First-principles data

## neutral P atom interacting with a neutral Cr atom in vacuum, lowest electronic state found, positive if the Cr end is positive
scalar-relativistic r2SCAN results
dipole moment at R = 0.2 Å: -2.28 D
dipole moment at R = 0.25 Å: -3.08 D
dipole moment at R = 0.3 Å: 2.02 D
dipole moment at R = 0.35 Å: 1.96 D
dipole moment at R = 0.4 Å: 1.96 D
dipole moment at R = 0.45 Å: 1.12 D

## neutral As atom interacting with a neutral Re atom in vacuum, lowest electronic state found, positive if the Re end is positive
scalar-relativistic r2SCAN results
dipole moment at R = 0.35 Å: 3.19 D
dipole moment at R = 0.4 Å: 1.34 D
dipole moment at R = 0.45 Å: -3.06 D
dipole moment at R = 0.5 Å: -2.57 D
dipole moment at R = 0.6 Å: -2.68 D
dipole moment at R = 0.7 Å: -2.40 D

## neutral F atom interacting with a neutral Tl atom in vacuum, lowest electronic state found, positive if the Tl end is positive
scalar-relativistic r2SCAN results
dipole moment at R = 1.2 Å: -4.86 D
dipole moment at R = 1.3 Å: -3.39 D
dipole moment at R = 1.4 Å: -2.13 D
dipole moment at R = 1.5 Å: -1.03 D
dipole moment at R = 1.6 Å: -0.04 D
dipole moment at R = 1.8 Å: 1.72 D

## gaseous ZnMe(NHtBu)
PBE0-D3(BJ) results
dipole moment of the molecule, μ: 0.10 D
HOMO energy level: -5.96 eV
theoretical HOMO/LUMO gap, ΔEH-L: 5.57 eV
ZPE: 453.4 kJ/mol
absolute entropy at 298 K (standard state): 427 J/(mol K)
harmonic wavenumber of the strongest infrared band: 1264 1/cm

## gaseous Zr(C2H5)Cl3
ωB97X-D3(BJ) results
electric dipole magnitude: 2.81 D

## neutral Br atom interacting with a neutral Pd atom in vacuum, lowest electronic state found, positive if the Pd end is positive
scalar-relativistic r2SCAN results
dipole moment at R = 0.3 Å: -2.27 D
dipole moment at R = 0.35 Å: 4.33 D
dipole moment at R = 0.4 Å: -1.22 D
dipole moment at R = 0.45 Å: 2.67 D
dipole moment at R = 0.5 Å: -2.14 D
dipole moment at R = 0.6 Å: -0.77 D

## gaseous Sc(vinyl)Cl2, name: dichloro(vinyl)scandium
ωB97M-V without VV10//ωB97X-D3(BJ) results
permanent dipole moment (PDM): 3.27 D

## gaseous In(allyl), name: (allyl)indium
ωB97M-V without VV10//ωB97X-D3(BJ) results
remark: a structure keeps a stray imaginary mode
permanent dipole moment (PDM): 0.77 D

## neutral Mn atom interacting with a neutral Bi atom in vacuum, lowest electronic state found, positive if the Bi end is positive
scalar-relativistic r2SCAN results
dipole moment at R = 1.4 Å: -0.03 D
dipole moment at R = 1.5 Å: -0.41 D
dipole moment at R = 1.6 Å: -0.78 D
dipole moment at R = 1.8 Å: -1.87 D
dipole moment at R = 2 Å: -2.39 D
dipole moment at R = 2.2 Å: -2.77 D

## neutral N atom interacting with a neutral Re atom in vacuum, lowest electronic state found, positive if the Re end is positive
scalar-relativistic r2SCAN results
dipole moment at R = 0.5 Å: -1.79 D
dipole moment at R = 0.6 Å: -1.32 D
dipole moment at R = 0.7 Å: 0.76 D
dipole moment at R = 0.8 Å: 0.70 D
dipole moment at R = 0.9 Å: -2.37 D
dipole moment at R = 1 Å: -1.42 D

## gaseous CuCp2
PBE0-D3(BJ) results
dipole moment of the molecule, μ: 0.00 D
HOMO energy level: -5.58 eV
theoretical HOMO/LUMO gap, ΔEH-L: 2.68 eV
ZPE: 434.2 kJ/mol
absolute entropy at 298 K (standard state): 433 J/(mol K)
harmonic wavenumber of the strongest infrared band: 749 1/cm

## gaseous MoH(OH)Cl3
ωB97X-D3(BJ) results
electric dipole magnitude: 3.24 D

## neutral C atom interacting with a neutral Hg atom in vacuum, lowest electronic state found, positive if the Hg end is positive
scalar-relativistic r2SCAN results
dipole moment at R = 0.2 Å: 0.14 D
dipole moment at R = 0.25 Å: -0.14 D
dipole moment at R = 0.3 Å: -0.29 D
dipole moment at R = 0.35 Å: 0.04 D
dipole moment at R = 0.4 Å: 0.30 D
dipole moment at R = 0.45 Å: 0.43 D

## gaseous MoO2Br
ωB97X-D3(BJ) results
electric dipole magnitude: 2.05 D

## gaseous Hf(NMe2)3(OCH2CF3)
PBE0-D3(BJ) results
dipole moment of the molecule, μ: 1.82 D
HOMO energy level: -6.10 eV
theoretical HOMO/LUMO gap, ΔEH-L: 5.77 eV
ZPE: 764.0 kJ/mol
absolute entropy at 298 K (standard state): 669 J/(mol K)
harmonic wavenumber of the strongest infrared band: 2970 1/cm

## gaseous GaCl2(OiPr), name: dichloro(isopropoxo)gallium
ωB97M-V without VV10//ωB97X-D3(BJ) results
permanent dipole moment (PDM): 1.89 D

## gaseous Bi(OtBu)3, from the crystal with space group P63, 6 formula units per primitive cell
rev-vdW-DF2 results
magnitude of the molecular dipole: 1.55 D
lowest ω_harm: 23 1/cm
mean Bi-O bond length: 2.101 angstrom

## gaseous NbO(OMe), name: methoxooxoniobium
ωB97M-V without VV10//ωB97X-D3(BJ) results
permanent dipole moment (PDM): 3.04 D

## neutral He atom interacting with a neutral Ga atom in vacuum, lowest electronic state found, positive if the Ga end is positive
scalar-relativistic r2SCAN results
dipole moment at R = 0.7 Å: -3.13 D
dipole moment at R = 0.8 Å: -3.14 D
dipole moment at R = 0.9 Å: -3.04 D
dipole moment at R = 1 Å: -2.89 D
dipole moment at R = 1.1 Å: -2.69 D
dipole moment at R = 1.2 Å: -2.47 D

## an isolated pair of neutral Li and Sb atoms, lowest electronic state found, positive if the Sb end is positive
scalar-relativistic r2SCAN results
dipole moment at R = 0.8 Å: -1.42 D
dipole moment at R = 0.9 Å: -1.32 D
dipole moment at R = 1 Å: -1.29 D
dipole moment at R = 1.1 Å: -1.30 D
dipole moment at R = 1.2 Å: -1.35 D
dipole moment at R = 1.3 Å: -1.45 D

## gaseous Hf(OMe)4(OH2)
PBE0-D3(BJ) results
dipole moment of the molecule, μ: 0.89 D
HOMO energy level: -7.38 eV
theoretical HOMO/LUMO gap, ΔEH-L: 7.01 eV
ZPE: 500.5 kJ/mol
absolute entropy at 298 K (standard state): 584 J/(mol K)
harmonic wavenumber of the strongest infrared band: 1221 1/cm

## neutral F atom interacting with a neutral Sr atom in vacuum, lowest electronic state found, positive if the Sr end is positive
scalar-relativistic r2SCAN results
dipole moment at R = 0.15 Å: 0.75 D
dipole moment at R = 0.2 Å: 0.65 D
dipole moment at R = 0.25 Å: -0.13 D
dipole moment at R = 0.3 Å: 0.19 D
dipole moment at R = 0.35 Å: 2.42 D
dipole moment at R = 0.4 Å: 2.80 D

## gaseous HfCl4(PH3)
PBE0-D3(BJ) results
dipole moment of the molecule, μ: 4.46 D
HOMO energy level: -8.53 eV
theoretical HOMO/LUMO gap, ΔEH-L: 6.55 eV
ZPE: 82.9 kJ/mol
absolute entropy at 298 K (standard state): 445 J/(mol K)
harmonic wavenumber of the strongest infrared band: 373 1/cm

## an isolated pair of neutral Li and Cl atoms, lowest electronic state found, positive if the Cl end is positive
scalar-relativistic r2SCAN results
dipole moment at R = 0.25 Å: -1.57 D
dipole moment at R = 0.3 Å: -1.00 D
dipole moment at R = 0.35 Å: -0.49 D
dipole moment at R = 0.4 Å: -0.06 D
dipole moment at R = 0.45 Å: 0.28 D
dipole moment at R = 0.5 Å: 0.55 D

## gaseous RuH2(PF3)2, name: dihydridobis(trifluorophosphine)ruthenium
ωB97M-V without VV10//ωB97X-D3(BJ) results
permanent dipole moment (PDM): 2.25 D

## gaseous IF7, name: iodine heptafluoride
ωB97M-V without VV10//ωB97X-D3(BJ) results
permanent dipole moment (PDM): 0.00 D

## gaseous SiHClI2, name: chlorodiiodosilane
ωB97M-V without VV10//ωB97X-D3(BJ) results
permanent dipole moment (PDM): 0.60 D

## gaseous Sn(tBu)2(C5H4NSe)2 (C5H4NSe has SMILES [Se-]c1ccccn1), from the crystal with space group C2, 1 formula unit per primitive cell
rev-vdW-DF2 results
magnitude of the molecular dipole: 4.04 D
lowest ω_harm: 27 1/cm
mean Sn-Se bond length: 2.671 angstrom
mean Sn-C bond length: 2.265 angstrom

## gaseous Sn(SiMe3)4
PBE0-D3(BJ) results
dipole moment of the molecule, μ: 0.01 D
HOMO energy level: -6.32 eV
theoretical HOMO/LUMO gap, ΔEH-L: 5.95 eV
ZPE: 1170.0 kJ/mol
absolute entropy at 298 K (standard state): 846 J/(mol K)
harmonic wavenumber of the strongest infrared band: 858 1/cm

## gaseous Rh(MeCp)(cod), cod: 1,5-cyclooctadiene
PBE0-D3(BJ) results
dipole moment of the molecule, μ: 0.42 D
HOMO energy level: -5.41 eV
theoretical HOMO/LUMO gap, ΔEH-L: 5.20 eV
ZPE: 774.8 kJ/mol
absolute entropy at 298 K (standard state): 484 J/(mol K)
harmonic wavenumber of the strongest infrared band: 3003 1/cm

## gaseous Zr(OSi(NH2)3)(N(CH3)2)3
ωB97X-D3(BJ) results
electric dipole magnitude: 2.45 D

## gaseous BMe(PH3), name: methyl(phosphine)boron
ωB97M-V without VV10//ωB97X-D3(BJ) results
remark: a ground state's spin is unsure
permanent dipole moment (PDM): 2.25 D